Relaxed structures from a DFT study of Ga on As's site near the interface of Al2O3 on In0.5Ga0.5As(110)

They can include metastable forms and reference structures, such as a clean host or a free molecule. Learned potentials proposed many of the starting structures, and made any amorphous part.

A periodic cell (Al60As53Ga31H4In24O90), relaxed in r2SCAN:
262
Lattice="11.849 0 0 0 12.4576 0 0.4713 -0.3127 30.4117" pbc="T T T"
As 1.687 4.148 0.106
As 1.648 8.252 0.161
As 7.362 8.271 0.178
As 1.661 0.009 0.283
As 7.817 4.147 0.426
Ga 3.121 6.217 0.462
Ga 9.071 1.904 0.647
Ga 8.893 6.46 0.666
Ga 8.94 10.03 0.736
Ga 2.812 2.126 0.822
Ga 2.762 10.32 0.766
As 7.733 12.284 0.797
H 8.548 12.302 2.074
In 0.254 4.148 2.317
In 0.299 8.238 2.416
In 6.138 4.189 2.5
As 10.463 6.215 2.539
In 6.072 8.236 2.465
In 0.2 12.381 2.471
As 4.484 2.14 2.603
As 10.514 2.051 2.606
As 4.455 6.187 2.561
As 4.422 10.283 2.574
As 10.476 10.264 2.625
In 5.865 12.418 2.695
As 1.724 4.144 4.54
As 1.762 -0.031 4.6
Ga 9.04 2.046 4.63
As 7.703 4.134 4.606
Ga 3.154 6.181 4.637
Ga 9.075 6.212 4.621
As 1.77 8.244 4.598
As 7.674 8.268 4.563
Ga 9.034 10.341 4.644
As 7.642 -0.03 4.653
Ga 3.095 2.083 4.67
Ga 3.098 10.333 4.661
In 0.155 4.127 6.639
In 0.167 -0.015 6.677
As 10.407 2.048 6.696
As 4.487 2.063 6.725
In 6.109 4.127 6.701
As 4.503 6.193 6.697
As 10.41 6.203 6.704
In 0.155 8.277 6.661
In 6.101 8.268 6.666
As 4.505 10.351 6.686
As 10.416 10.364 6.688
In 6.086 -0.015 6.76
As 1.748 4.138 8.732
Ga 3.117 6.211 8.737
As 1.754 8.289 8.743
As 7.708 8.287 8.743
Ga 3.124 10.365 8.73
As 1.764 -0.012 8.758
As 7.699 -0.012 8.815
Ga 3.12 2.073 8.796
Ga 9.065 2.059 8.787
As 7.699 4.129 8.791
Ga 9.062 6.209 8.792
Ga 9.063 10.371 8.757
In 0.182 4.13 10.838
As 4.517 6.212 10.772
In 0.174 8.294 10.842
In 6.102 8.289 10.81
As 4.525 10.373 10.754
As 10.425 10.375 10.814
In 0.185 -0.003 10.852
In 6.096 0.012 10.895
As 4.487 2.067 10.878
As 10.424 2.07 10.861
In 6.104 4.13 10.88
As 10.43 6.207 10.872
Ga 3.131 6.208 12.791
Ga 3.204 10.376 12.816
Ga 8.997 10.408 12.83
As 1.801 -0.041 12.921
As 1.815 4.128 12.885
As 1.806 8.305 12.901
As 7.696 8.286 12.89
As 7.684 0.047 12.972
Ga 3.175 2.043 12.995
Ga 9.071 2.096 12.954
As 7.673 4.168 12.992
Ga 9.075 6.231 12.963
As 4.682 10.446 14.78
In 11.907 -0.028 14.887
As 10.572 2.182 14.933
As 4.492 6.167 14.873
In 11.995 8.4 14.947
As 10.317 10.366 14.869
As 10.508 6.223 15.001
In 6.102 8.27 14.971
As 4.495 1.979 15.144
In 6.08 4.022 15.106
In 0.414 4.24 15.086
In 6.332 0.044 15.253
Ga 2.918 6.954 16.493
Ga 3.218 10.54 16.692
As 1.687 -0.034 16.918
Ga 8.934 10.296 16.92
As 7.963 3.878 16.98
Ga 9.074 6.059 17.013
Ga 2.876 2.085 17.079
As 7.594 8.082 17.144
As 1.544 8.738 17.141
Ga 9.621 1.85 17.212
As 7.858 0.034 17.42
Ga 1.263 3.941 17.541
H 4.218 10.671 17.912
H 7.188 3.997 18.275
O 3.413 6.49 18.284
O 10.318 9.964 18.297
O 10.908 2.813 18.403
O 9.928 5.537 18.897
O 3.478 1.301 19.028
O 10.445 0.472 19.064
O 4.977 3.987 19.157
Al 11.318 4.469 19.193
Al 10.939 11.329 19.232
Al 2.109 0.093 19.31
Al 3.776 5.196 19.4
Al 3.753 7.773 19.519
O 5.068 8.955 19.514
Al 6.99 8.417 19.586
Al 9.696 9.074 19.723
O 8.003 9.849 19.658
O 0.749 11.147 19.733
O 8.707 7.641 19.888
Al 11.155 1.804 19.96
Al 4.009 2.612 20.048
O 6.219 11.51 20.072
O 3.148 11.174 20.236
O 1.089 1.324 20.285
O 2.764 4.038 20.268
Al 8.944 6.01 20.284
Al 4.805 10.542 20.298
Al 6.217 3.974 20.44
O 2.226 8.284 20.362
O 5.918 2.265 20.513
O 7.297 5.364 20.549
O 0.634 5.651 20.524
O 4.481 6.458 20.455
Al 1.818 10.037 20.526
O 10.807 3.55 20.746
O 11.238 8.497 20.677
Al 6.255 0.616 20.778
O 10.019 10.702 20.772
Al 8.048 11.152 20.768
Al 0.731 7.349 20.963
O 7.992 0.471 21.125
O 6.625 7.927 21.358
Al 1.646 4.565 21.533
Al 5.868 6.304 21.587
O 10.636 1.153 21.704
O 3.503 2.129 21.742
Al 1.818 1.742 21.82
O 5.392 4.495 21.93
O 9.767 5.903 21.907
Al 11.125 9.912 21.986
O 5.168 0.355 22.088
O 4.931 10.127 22.089
Al 8.971 1.364 22.232
O 1.137 9.913 22.156
Al 10.143 4.162 22.274
O 7.718 10.429 22.396
O 1.076 3.158 22.535
Al 6.406 9.21 22.545
O 8.683 3.096 22.63
O 2.585 5.402 22.759
O 0.519 7.065 22.769
O 1.378 0.457 22.986
Al 4.783 1.921 23.029
Al 10.574 7.118 23.036
Al 11.427 0.384 23.076
O 5.129 6.59 23.154
O 10.361 8.846 23.192
Al 4.71 11.541 23.237
O 10.993 11.202 23.308
Al 4.297 5.001 23.369
O 8.894 0.393 23.719
Al 1.917 9.626 23.722
O 11.076 4.349 23.75
O 2.845 8.147 23.85
O 6.407 1.908 23.908
Al 1.922 6.587 23.948
Al 7.913 11.338 23.95
Al 7.538 3.252 24.131
O 4.252 3.385 24.075
O 3.174 10.842 24.143
O 4.056 0.688 24.199
O 6.102 8.698 24.186
O 6.211 11.629 24.19
Al 0.42 2.959 24.326
O 11.139 1.518 24.392
Al 4.486 7.629 24.417
Al 2.307 0.541 24.511
Al 10.671 10.002 24.611
O 6.866 4.715 24.665
O 10.086 6.683 24.658
O 3.582 6.001 24.935
O 0.652 9.646 24.921
O 2.027 2.215 24.977
O 8.818 10.233 24.969
Al 9.454 1.234 25.24
Al 5.944 0.599 25.295
Al 11.193 5.302 25.292
O 8.772 2.878 25.364
O 0.872 6.359 25.42
Al 3.665 2.761 25.605
O 12.052 3.807 25.887
Al 6.518 8.487 25.908
O 7.676 0.419 25.973
Al 3.296 10.997 25.979
O 2.019 -0.236 26.056
O 7.484 6.984 26.083
O 4.783 8.166 26.14
Al 9.233 7.003 26.187
Al 6.811 5.283 26.297
O 4.904 11.45 26.317
O 4.999 1.785 26.361
O 10.733 10.296 26.383
Al 3.752 5.584 26.667
O 2.962 3.963 26.76
O 10.154 5.614 26.788
O 2.488 9.685 26.835
Al 0.62 9.924 26.776
Al 8.944 10.075 26.799
O 10.043 1.377 26.891
O 7.097 9.794 26.939
O 5.343 5.413 27.108
Al 8.948 3.022 27.164
Al 1.149 6.793 27.163
Al 1.293 3.644 27.284
O 9.413 8.347 27.305
O 2.868 6.937 27.45
O 7.7 4.285 27.491
Al 3.7 8.544 27.54
O 12.116 8.254 27.591
Al 7.89 0.314 27.739
Al 5.724 10.714 27.709
Al 1.734 0.288 27.846
O 0.917 1.943 27.829
O 0.706 5.248 27.97
O 0.469 11.428 27.969
O 9.042 11.438 27.995
Al 4.943 1.198 28.103
O 3.376 0.538 28.235
Al 11.058 1.822 28.24
O 6.252 -0.145 28.318
O 7.998 1.967 28.282
O 10.374 3.47 28.322
Al 10.822 5.176 28.372
O 4.696 9.572 28.504
Al 10.636 8.232 28.633
Al 10.696 11.456 28.791
Al 6.922 3.306 28.871
O 5.399 2.553 29.066
O 10.495 6.584 29.365
O 10.683 0.682 29.508
O 10.571 9.792 29.498
H 4.672 5.919 29.736

A periodic cell (Al60As53Ga31H4In24O90, charge -1, net moment 1 μB), relaxed in r2SCAN:
262
Lattice="11.849 0 0 0 12.4576 0 0.4713 -0.3127 30.4117" pbc="T T T"
As 1.671 4.136 0.12
As 1.637 8.242 0.167
As 7.366 8.271 0.168
As 1.65 12.45 0.291
As 7.821 4.153 0.429
Ga 3.107 6.204 0.469
Ga 9.076 1.909 0.64
Ga 8.9 6.463 0.657
Ga 8.941 10.037 0.722
Ga 2.788 2.109 0.834
Ga 2.758 10.308 0.773
As 7.735 12.289 0.792
H 8.543 12.305 2.073
In 0.243 4.14 2.332
In 0.289 8.233 2.421
In 6.127 4.18 2.493
As 10.454 6.21 2.54
In 6.069 8.226 2.457
In 0.189 12.368 2.478
As 10.504 2.042 2.609
As 4.472 2.129 2.602
As 4.445 6.179 2.562
As 4.416 10.271 2.578
As 10.461 10.255 2.625
In 5.856 12.409 2.689
As 1.745 -0.047 4.606
Ga 9.022 2.032 4.629
As 1.709 4.133 4.551
As 7.683 4.12 4.602
Ga 3.14 6.17 4.642
Ga 9.057 6.199 4.62
As 1.754 8.233 4.601
As 7.652 8.254 4.567
Ga 9.014 10.326 4.644
As 7.622 -0.044 4.652
Ga 3.079 2.068 4.673
Ga 3.086 10.32 4.668
In 0.143 -0.036 6.685
As 4.46 2.046 6.727
As 10.385 2.03 6.691
In 0.133 4.111 6.651
In 6.081 4.11 6.696
As 4.476 6.177 6.705
As 10.386 6.186 6.7
In 0.132 8.261 6.663
In 6.077 8.25 6.676
As 4.481 10.333 6.695
As 10.388 10.346 6.69
In 6.061 -0.031 6.762
As 1.716 4.119 8.745
As 1.721 8.27 8.745
Ga 3.096 10.342 8.746
As 1.73 -0.037 8.766
As 7.665 -0.033 8.818
Ga 3.086 2.049 8.803
Ga 9.033 2.038 8.781
As 7.667 4.108 8.779
Ga 3.087 6.194 8.754
Ga 9.03 6.188 8.79
As 7.672 8.265 8.755
Ga 9.028 10.349 8.763
As 10.386 2.042 10.847
As 4.473 6.189 10.787
In 6.065 8.261 10.836
In 11.986 8.275 10.849
As 4.484 10.346 10.774
As 10.375 10.348 10.82
In 6.052 -0.014 10.901
In 11.99 -0.036 10.865
As 4.443 2.042 10.877
In 6.061 4.107 10.865
In 11.993 4.106 10.858
As 10.393 6.186 10.863
Ga 3.152 10.339 12.847
Ga 8.935 10.376 12.841
As 1.745 -0.074 12.933
Ga 9.014 2.061 12.928
As 1.798 4.106 12.891
Ga 3.128 6.199 12.852
Ga 9.003 6.196 12.936
As 1.755 8.273 12.897
As 7.63 8.256 12.93
As 7.621 0.012 12.986
Ga 3.13 1.997 13.006
As 7.62 4.13 12.968
As 4.599 10.395 14.83
In 11.866 -0.065 14.929
As 10.502 2.132 14.912
As 10.276 10.334 14.858
In 5.92 4.088 15.015
In 0.28 4.228 15.013
As 4.346 6.189 14.975
As 10.422 6.225 14.979
In 6 8.208 15.015
In 11.962 8.373 14.966
As 4.437 1.969 15.132
In 6.233 0.008 15.267
Ga 2.486 6.397 16.672
Ga 3.077 10.336 16.723
As 1.688 -0.087 16.906
As 7.815 3.902 16.871
Ga 8.93 10.266 16.93
Ga 2.756 2.122 17.044
Ga 8.984 6.047 16.987
Ga 9.391 1.875 17.108
As 1.438 8.541 17.149
As 7.557 8.085 17.157
As 7.796 -0.011 17.411
Ga 1.363 4.192 17.478
H 4.071 10.483 17.952
H 7.087 3.976 18.192
O 3.535 6.586 18.322
O 10.326 9.919 18.298
O 10.528 2.69 18.421
O 9.848 5.49 18.819
Al 11.149 4.285 18.947
O 3.448 1.363 18.974
O 10.429 0.359 19.121
O 5.001 4.032 19.167
Al 11.006 11.262 19.211
Al 2.114 0.123 19.283
Al 3.801 5.253 19.406
Al 3.84 7.814 19.553
Al 7.027 8.426 19.613
O 5.153 8.992 19.57
Al 9.733 9.062 19.75
O 8.042 9.851 19.687
O 0.811 11.136 19.73
Al 11.088 1.744 19.931
O 8.744 7.633 19.888
Al 4.023 2.644 20.008
O 6.269 11.536 20.076
O 2.787 4.052 20.233
O 1.068 1.333 20.252
Al 8.979 5.999 20.265
Al 4.856 10.582 20.323
O 3.21 11.255 20.27
Al 6.236 3.993 20.443
O 2.322 8.369 20.384
O 5.944 2.28 20.479
O 4.525 6.48 20.514
O 7.33 5.369 20.566
O 0.796 5.763 20.556
Al 1.904 10.098 20.562
O 10.866 3.572 20.674
O 11.278 8.504 20.717
Al 6.304 0.642 20.773
O 10.061 10.682 20.788
Al 8.117 11.176 20.77
Al 0.828 7.418 20.985
O 8.034 0.497 21.132
O 6.688 7.934 21.397
Al 1.689 4.609 21.508
Al 5.923 6.312 21.615
O 10.653 1.19 21.715
O 3.526 2.137 21.707
Al 1.827 1.772 21.77
O 9.831 5.917 21.876
O 5.436 4.49 21.955
Al 11.166 9.922 21.998
O 5.225 0.388 22.092
O 4.976 10.16 22.111
Al 8.995 1.398 22.243
Al 10.226 4.176 22.216
O 1.179 9.946 22.173
O 7.756 10.464 22.407
O 1.111 3.185 22.512
O 8.737 3.134 22.619
Al 6.452 9.235 22.556
O 2.626 5.402 22.783
O 0.577 7.134 22.806
O 1.408 0.49 22.961
Al 4.811 1.958 23.002
Al 10.627 7.143 23.01
Al 11.461 0.407 23.065
O 5.187 6.592 23.187
O 10.391 8.869 23.212
Al 4.75 11.58 23.243
O 11.027 11.228 23.317
Al 4.33 5.016 23.376
O 8.924 0.425 23.729
O 11.122 4.369 23.724
Al 1.952 9.639 23.732
O 6.448 1.953 23.895
O 2.895 8.17 23.868
Al 1.963 6.606 23.951
Al 7.946 11.368 23.954
Al 7.591 3.294 24.113
O 4.282 3.399 24.075
O 3.196 10.878 24.14
O 4.091 0.721 24.185
O 6.137 8.728 24.2
O 6.246 11.669 24.207
Al 0.462 2.984 24.297
O 11.18 1.54 24.385
Al 4.53 7.641 24.43
Al 2.341 0.557 24.486
O 10.118 6.693 24.633
Al 10.702 10.027 24.617
O 6.909 4.74 24.673
O 0.686 9.672 24.932
O 2.056 2.229 24.97
O 3.619 6.021 24.952
O 8.848 10.267 24.98
Al 9.507 1.269 25.233
Al 6.002 0.666 25.27
Al 11.227 5.32 25.267
O 8.816 2.909 25.358
O 0.908 6.373 25.425
Al 3.689 2.771 25.596
O 12.081 3.824 25.867
Al 6.553 8.508 25.916
O 2.05 -0.208 26.045
O 7.705 0.463 25.977
Al 3.316 11.012 25.975
O 7.517 7.004 26.085
Al 9.269 7.018 26.163
O 4.823 8.176 26.155
Al 6.844 5.304 26.303
O 4.918 11.44 26.333
O 5.025 1.797 26.356
O 10.763 10.31 26.394
Al 3.786 5.597 26.677
O 2.993 3.974 26.759
O 10.191 5.633 26.773
O 2.516 9.7 26.841
Al 0.65 9.935 26.78
Al 8.972 10.091 26.803
O 10.08 1.401 26.888
O 7.129 9.81 26.955
O 5.378 5.424 27.121
Al 8.979 3.038 27.16
Al 1.182 6.804 27.162
Al 1.317 3.658 27.26
O 9.444 8.358 27.293
O 7.734 4.302 27.492
O 2.899 6.952 27.46
Al 3.732 8.56 27.543
O 12.147 8.265 27.593
Al 7.909 0.333 27.737
Al 5.744 10.723 27.718
Al 1.759 0.312 27.822
O 0.942 1.964 27.822
O 0.737 5.257 27.966
O 0.499 11.45 27.965
O 9.067 11.462 27.992
Al 4.965 1.209 28.097
O 3.392 0.565 28.248
Al 11.086 1.844 28.244
O 6.275 -0.131 28.321
O 8.032 1.984 28.283
O 10.399 3.49 28.323
Al 10.851 5.194 28.358
O 4.725 9.576 28.524
Al 10.661 8.243 28.625
Al 10.723 11.473 28.783
Al 6.947 3.321 28.862
O 5.427 2.568 29.049
O 10.513 6.595 29.357
O 10.703 0.698 29.506
O 10.586 9.806 29.489
H 4.653 5.904 29.739

A periodic cell (Al60As53Ga31H4In24O90, charge -1, net moment 1 μB), relaxed in r2SCAN:
262
Lattice="11.849 0 0 0 12.4576 0 0.4713 -0.3127 30.4117" pbc="T T T"
As 7.303 8.419 0.142
As 1.602 4.164 0.16
As 1.569 8.296 0.179
As 1.603 0.041 0.313
As 7.626 4.412 0.474
Ga 3.017 6.245 0.499
Ga 9.075 2.304 0.629
Ga 8.801 6.601 0.648
As 7.763 0.035 0.697
Ga 8.854 10.207 0.679
Ga 2.679 10.353 0.841
Ga 2.725 2.144 0.893
H 8.632 0.159 1.933
In 0.153 4.18 2.367
In 0.188 8.285 2.418
In 5.994 8.262 2.422
In 0.061 -0.015 2.454
In 5.978 4.245 2.514
As 10.361 6.26 2.53
As 4.433 2.114 2.623
As 4.329 6.246 2.604
As 4.357 10.314 2.616
As 10.37 10.309 2.607
In 5.887 12.408 2.553
As 10.409 2.119 2.701
As 1.649 4.127 4.565
As 7.588 4.103 4.594
Ga 8.959 6.183 4.602
As 1.652 8.245 4.606
As 7.565 8.242 4.557
Ga 8.93 10.318 4.622
As 1.644 12.403 4.591
As 7.549 12.398 4.616
Ga 3.002 2.04 4.662
Ga 8.944 2.019 4.673
Ga 3.033 6.186 4.67
Ga 2.997 10.323 4.685
In 11.893 4.045 6.636
In 11.874 8.2 6.648
As 4.374 1.975 6.723
As 10.3 1.964 6.731
In 5.988 4.049 6.674
As 4.387 6.119 6.727
As 10.291 6.117 6.69
In 5.988 8.191 6.661
As 4.386 10.268 6.724
As 10.287 10.281 6.687
In 5.974 12.353 6.702
In 11.9 12.351 6.67
As 1.615 4 8.746
As 1.622 8.14 8.73
Ga 8.928 10.232 8.745
Ga 2.98 1.929 8.771
Ga 8.934 1.914 8.773
As 7.57 3.987 8.77
Ga 2.993 6.068 8.761
Ga 8.931 6.067 8.766
As 7.573 8.146 8.763
Ga 2.99 10.212 8.765
As 1.631 12.295 8.77
As 7.56 12.303 8.784
As 4.339 1.872 10.84
As 10.292 1.86 10.826
In 5.947 3.935 10.826
As 4.366 6.015 10.816
In 5.97 8.082 10.844
In 11.892 8.089 10.817
As 4.362 10.148 10.82
As 10.289 10.168 10.804
In 5.913 12.249 10.822
In 11.897 3.94 10.856
As 10.285 6.012 10.851
In 11.904 12.24 10.871
Ga 8.858 1.785 12.822
Ga 8.856 10.156 12.809
Ga 3.028 1.835 12.943
As 1.637 3.893 12.938
As 7.51 3.891 12.933
Ga 3.026 5.95 12.879
Ga 8.869 5.96 12.891
As 1.652 8.029 12.881
Ga 3.043 10.09 12.902
As 1.698 12.181 12.937
As 7.473 12.187 12.911
As 7.526 8.04 12.961
As 10.407 1.785 14.746
In 11.774 7.995 14.846
As 10.267 10.107 14.794
As 10.289 5.855 14.913
As 4.46 1.743 15.007
In 5.892 3.906 15.02
As 4.213 5.933 15.044
As 4.371 10.012 15.002
In 11.912 12.128 14.982
In 12.005 3.845 15.141
In 5.943 7.922 15.085
In 6.021 12.096 15.121
Ga 8.847 1.498 16.508
Ga 2.675 9.786 16.798
As 7.84 3.737 16.928
Ga 2.391 6.09 16.864
Ga 8.977 10.164 16.853
Ga 2.975 1.778 16.973
Ga 9.035 5.939 17.022
As 1.765 12.088 17.011
As 0.993 8.058 17.148
As 7.598 7.961 17.211
Ga 1.594 3.737 17.298
As 7.543 12.138 17.297
H 7.095 3.52 18.22
O 3.615 6.679 18.244
H 3.507 9.401 18.197
O 10.378 10.221 18.268
O 12.127 3.365 18.771
O 9.989 5.574 18.909
O 10.704 0.808 19.008
O 3.612 1.355 19.007
O 5.089 4.125 19.163
Al 11.06 11.602 19.189
Al 2.256 0.147 19.361
Al 3.92 5.389 19.368
Al 3.917 8.026 19.359
Al 11.407 4.745 19.508
Al 7.137 8.535 19.64
O 5.329 9.13 19.586
Al 9.846 9.261 19.693
O 8.131 9.981 19.661
O 0.829 11.255 19.821
O 8.892 7.792 19.883
Al 11.486 2.037 19.965
Al 4.102 2.738 19.987
O 6.357 11.649 20.13
O 2.869 4.195 20.196
O 3.299 11.239 20.222
Al 9.012 6.152 20.284
O 2.341 8.394 20.318
O 1.314 1.365 20.363
O 4.614 6.67 20.415
Al 4.973 10.657 20.406
O 6.037 2.381 20.498
Al 6.311 4.097 20.456
O 7.393 5.484 20.52
O 0.731 5.756 20.488
Al 1.938 10.13 20.533
O 11.374 8.66 20.653
Al 6.383 0.75 20.84
O 10.726 3.661 20.78
O 10.137 10.89 20.754
Al 8.18 11.271 20.796
Al 0.86 7.502 20.928
O 8.133 0.602 21.127
O 6.816 8.026 21.419
Al 1.815 4.662 21.522
Al 5.944 6.453 21.575
O 10.819 1.294 21.718
O 3.647 2.303 21.727
Al 1.989 1.839 21.884
O 5.49 4.639 21.926
O 9.862 6.03 21.901
Al 11.259 10.066 21.96
O 5.248 0.462 22.103
Al 9.142 1.487 22.215
O 1.276 10.005 22.17
O 5.064 10.228 22.157
Al 10.151 4.286 22.329
O 7.845 10.555 22.419
O 1.183 3.273 22.498
Al 6.556 9.316 22.592
O 8.743 3.193 22.662
O 2.714 5.514 22.744
O 0.633 7.146 22.723
O 1.511 0.56 23.025
Al 10.692 7.245 23.025
Al 11.561 0.498 23.091
Al 4.881 2.028 23.053
O 5.231 6.712 23.158
O 10.485 8.972 23.156
O 11.124 11.317 23.312
Al 4.811 11.651 23.282
Al 4.431 5.112 23.39
O 9.019 0.521 23.715
O 11.166 4.445 23.747
Al 2.037 9.723 23.738
O 6.489 1.995 23.935
Al 2.034 6.683 23.942
O 2.953 8.238 23.858
Al 8.029 11.478 23.974
O 4.352 3.491 24.088
O 4.143 0.789 24.202
Al 7.619 3.329 24.162
O 6.217 8.798 24.218
O 3.288 10.933 24.169
O 6.323 11.743 24.2
Al 0.517 3.064 24.328
O 11.256 1.621 24.414
Al 4.593 7.729 24.428
Al 2.408 0.646 24.558
O 10.198 6.793 24.643
Al 10.78 10.104 24.602
O 6.927 4.796 24.663
O 3.688 6.084 24.939
O 0.749 9.714 24.908
O 2.13 2.332 24.963
O 8.934 10.343 24.959
Al 6.042 0.684 25.335
Al 9.56 1.344 25.258
Al 11.298 5.4 25.291
O 8.87 2.984 25.376
O 0.98 6.448 25.406
Al 3.76 2.868 25.622
O 12.155 3.909 25.881
Al 6.624 8.553 25.929
O 7.782 0.513 25.978
Al 3.397 11.091 26.011
O 2.134 -0.135 26.085
O 7.586 7.052 26.073
Al 9.335 7.083 26.178
O 4.899 8.207 26.153
Al 6.904 5.363 26.3
O 5.015 11.542 26.313
O 5.063 1.86 26.376
O 10.841 10.358 26.384
Al 3.845 5.663 26.679
O 3.039 4.052 26.778
O 10.262 5.702 26.776
O 2.607 9.721 26.784
Al 0.735 9.945 26.76
Al 9.039 10.15 26.785
O 10.115 1.482 26.918
O 7.196 9.871 26.933
O 5.436 5.47 27.116
Al 9.045 3.107 27.19
Al 1.246 6.854 27.168
Al 1.365 3.706 27.301
O 9.499 8.423 27.291
O 7.803 4.386 27.487
O 2.962 7.013 27.459
Al 3.808 8.612 27.529
O 12.194 8.299 27.579
Al 5.833 10.8 27.71
Al 8.013 0.409 27.762
O 1.003 2.004 27.818
Al 1.81 0.329 27.91
O 0.656 11.364 27.942
O 0.789 5.325 27.978
O 9.14 11.504 27.958
Al 5.016 1.262 28.126
O 6.355 -0.058 28.309
O 3.469 0.553 28.282
Al 11.14 1.868 28.31
O 8.055 2.077 28.287
O 10.467 3.553 28.329
Al 10.901 5.254 28.381
O 4.793 9.653 28.479
Al 10.711 8.287 28.637
Al 10.842 11.442 28.697
Al 6.96 3.42 28.853
O 5.447 2.65 29.037
O 10.96 0.567 29.4
O 10.512 6.65 29.364
O 10.607 9.833 29.489
H 4.568 5.944 29.771
